DFT results

ordered Cs0.5Na0.5AgI2 [I222] was studied in r2SCAN+rVV10, where its mean Bader basin volume V_Bader of Cs equals 38.0 Å³, its mean Bader basin volume V_Bader of Na equals 11.0 Å³, its mean Bader basin volume V_Bader of Ag equals 26.0 Å³ and its mean Bader basin volume V_Bader of I equals 51.6 Å³.
PdCr2C [R3m] was studied in r2SCAN, where its mean Bader basin volume V_Bader of Cr equals 9.5 Å³, its mean Bader basin volume V_Bader of Pd equals 18.8 Å³ and its mean Bader basin volume V_Bader of C equals 10.1 Å³.
Within r2SCAN, MgAm2B2O6 [C2/m] is found to have a mean Bader basin volume V_Bader of Mg of 4.6 Å³, a mean Bader basin volume V_Bader of Am of 19.4 Å³, a mean Bader basin volume V_Bader of B of 1.6 Å³ and a mean Bader basin volume V_Bader of O of 13.2 Å³.
Within r2SCAN+U, Cr3MnO8 [Cmc21] is found to have a mean Bader basin volume V_Bader of Mn of 6.8 Å³, a mean Bader basin volume V_Bader of Cr of 7.0 Å³ and a mean Bader basin volume V_Bader of O of 12.1 Å³.
ScCaTe2 [R-3m] was studied in r2SCAN+rVV10, where its mean Bader basin volume V_Bader of Ca equals 14.4 Å³, its mean Bader basin volume V_Bader of Sc equals 12.8 Å³ and its mean Bader basin volume V_Bader of Te equals 42.5 Å³.
Cu2MnAlTe4 [I-42m] was studied in r2SCAN+rVV10, where its mean Bader basin volume V_Bader of Cu equals 16.7 Å³, its mean Bader basin volume V_Bader of Mn equals 16.6 Å³, its mean Bader basin volume V_Bader of Al equals 8.7 Å³ and its mean Bader basin volume V_Bader of Te equals 39.8 Å³.
Zn3Ga3Al [R-3] was studied in r2SCAN, where its mean Bader basin volume V_Bader of Zn equals 15.2 Å³, its mean Bader basin volume V_Bader of Ga equals 17.4 Å³ and its mean Bader basin volume V_Bader of Al equals 13.3 Å³.
Ta6GaAl [R-3] was studied in r2SCAN, where its mean Bader basin volume V_Bader of Ta equals 18.1 Å³, its mean Bader basin volume V_Bader of Ga equals 17.2 Å³ and its mean Bader basin volume V_Bader of Al equals 12.7 Å³.
Within r2SCAN, SnCuLaCa [F-43m] is found to have a mean Bader basin volume V_Bader of Ca of 15.1 Å³, a mean Bader basin volume V_Bader of La of 25.1 Å³, a mean Bader basin volume V_Bader of Cu of 27.4 Å³ and a mean Bader basin volume V_Bader of Sn of 40.3 Å³.
Gd5C6Cl3 [C2/m] was studied in r2SCAN, where its mean Bader basin volume V_Bader of Gd equals 16.6 Å³, its mean Bader basin volume V_Bader of C equals 14.2 Å³ and its mean Bader basin volume V_Bader of Cl equals 30.2 Å³.
Ti2VB6 [P6/mmm] was studied in r2SCAN, where its mean Bader basin volume V_Bader of Ti equals 8.1 Å³, its mean Bader basin volume V_Bader of V equals 8.4 Å³ and its mean Bader basin volume V_Bader of B equals 8.3 Å³.
Within r2SCAN, half-Heusler PdMgSb [F-43m] is found to have a mean Bader basin volume V_Bader of Mg of 6.3 Å³, a mean Bader basin volume V_Bader of Pd of 25.6 Å³ and a mean Bader basin volume V_Bader of Sb of 30.4 Å³.
Zn3AgMg2 [Fmmm] was studied in r2SCAN, where its mean Bader basin volume V_Bader of Mg equals 6.3 Å³, its mean Bader basin volume V_Bader of Ag equals 26.1 Å³ and its mean Bader basin volume V_Bader of Zn equals 20.8 Å³.
Within r2SCAN, ScAg3In [Cmcm] is found to have a mean Bader basin volume V_Bader of Sc of 11.7 Å³, a mean Bader basin volume V_Bader of Ag of 20.6 Å³ and a mean Bader basin volume V_Bader of In of 20.1 Å³.
Within r2SCAN+rVV10, Pb3Ag2Se4 [C2/m] is found to have a mean Bader basin volume V_Bader of Ag of 19.9 Å³, a mean Bader basin volume V_Bader of Pb of 25.0 Å³ and a mean Bader basin volume V_Bader of Se of 28.6 Å³.
Within r2SCAN, Ga9Cu11 [C2/m] is found to have a mean Bader basin volume V_Bader of Cu of 12.7 Å³ and a mean Bader basin volume V_Bader of Ga of 14.9 Å³.
Within r2SCAN, Pd3MnTi4 [P4/mmm] is found to have a mean Bader basin volume V_Bader of Ti of 10.5 Å³, a mean Bader basin volume V_Bader of Mn of 16.0 Å³ and a mean Bader basin volume V_Bader of Pd of 20.5 Å³.
POCl2F [P21/c] was studied in r2SCAN+rVV10, where its mean Bader basin volume V_Bader of P equals 4.3 Å³, its mean Bader basin volume V_Bader of O equals 19.5 Å³, its mean Bader basin volume V_Bader of Cl equals 31.3 Å³ and its mean Bader basin volume V_Bader of F equals 16.0 Å³.
Within r2SCAN, TiCrNiS4 [Imma] is found to have a mean Bader basin volume V_Bader of Ni of 12.8 Å³, a mean Bader basin volume V_Bader of Cr of 9.6 Å³, a mean Bader basin volume V_Bader of Ti of 9.0 Å³ and a mean Bader basin volume V_Bader of S of 22.1 Å³.
LaSrNa2F8 [I-4m2] was studied in r2SCAN, where its mean Bader basin volume V_Bader of Na equals 8.5 Å³, its mean Bader basin volume V_Bader of Sr equals 16.1 Å³, its mean Bader basin volume V_Bader of La equals 17.8 Å³ and its mean Bader basin volume V_Bader of F equals 16.0 Å³.
CeP2 (cerium diphosphide) [P21/c] was studied in r2SCAN, where its mean Bader basin volume V_Bader of Ce equals 20.2 Å³ and its mean Bader basin volume V_Bader of P equals 22.6 Å³.
C4H18B10N2 [C2/c] was studied in r2SCAN+rVV10, where its mean Bader basin volume V_Bader of C equals 9.9 Å³, its mean Bader basin volume V_Bader of H equals 8.4 Å³, its mean Bader basin volume V_Bader of B equals 6.0 Å³ and its mean Bader basin volume V_Bader of N equals 16.7 Å³.
Within r2SCAN, Pt3Gd [Pm-3m] is found to have a mean Bader basin volume V_Bader of Gd of 13.8 Å³ and a mean Bader basin volume V_Bader of Pt of 18.7 Å³.
CrAs (chromium monoarsenide) [P63/mmc] was studied in r2SCAN, where its mean Bader basin volume V_Bader of Cr equals 11.0 Å³ and its mean Bader basin volume V_Bader of As equals 22.4 Å³.
C13H17BCl2N2 [Cc] was studied in r2SCAN+rVV10, where its mean Bader basin volume V_Bader of C equals 10.2 Å³, its mean Bader basin volume V_Bader of H equals 6.4 Å³, its mean Bader basin volume V_Bader of B equals 2.5 Å³, its mean Bader basin volume V_Bader of N equals 11.1 Å³ and its mean Bader basin volume V_Bader of Cl equals 31.2 Å³.
Within r2SCAN+U, Fe3CoCa2Sr2O12 [Pm] is found to have a mean Bader basin volume V_Bader of Sr of 14.7 Å³, a mean Bader basin volume V_Bader of Ca of 11.5 Å³, a mean Bader basin volume V_Bader of Co of 6.9 Å³, a mean Bader basin volume V_Bader of Fe of 6.7 Å³ and a mean Bader basin volume V_Bader of O of 11.9 Å³.
NpY3Na3S8 [R-3m] was studied in r2SCAN, where its mean Bader basin volume V_Bader of Na equals 9.5 Å³, its mean Bader basin volume V_Bader of Y equals 14.5 Å³, its mean Bader basin volume V_Bader of Np equals 18.8 Å³ and its mean Bader basin volume V_Bader of S equals 34.0 Å³.
Within r2SCAN, Cr3Rh4Ir [I4/mmm] is found to have a mean Bader basin volume V_Bader of Cr of 10.1 Å³, a mean Bader basin volume V_Bader of Rh of 15.5 Å³ and a mean Bader basin volume V_Bader of Ir of 16.5 Å³.
ordered PdIn0.25Al0.75 [R3] was studied in r2SCAN, where its mean Bader basin volume V_Bader of Pd equals 21.1 Å³, its mean Bader basin volume V_Bader of In equals 15.6 Å³ and its mean Bader basin volume V_Bader of Al equals 7.5 Å³.
Within r2SCAN, LaRh2Sn2 [I4/mmm] is found to have a mean Bader basin volume V_Bader of La of 23.3 Å³, a mean Bader basin volume V_Bader of Rh of 21.4 Å³ and a mean Bader basin volume V_Bader of Sn of 22.3 Å³.
Within r2SCAN, Pd8CrV2 [C2/m] is found to have a mean Bader basin volume V_Bader of V of 10.1 Å³, a mean Bader basin volume V_Bader of Cr of 10.9 Å³ and a mean Bader basin volume V_Bader of Pd of 16.3 Å³.
Be2K2Si3O9 [P21/c] was studied in r2SCAN, where its mean Bader basin volume V_Bader of K equals 19.6 Å³, its mean Bader basin volume V_Bader of Be equals 1.4 Å³, its mean Bader basin volume V_Bader of Si equals 2.8 Å³ and its mean Bader basin volume V_Bader of O equals 16.9 Å³.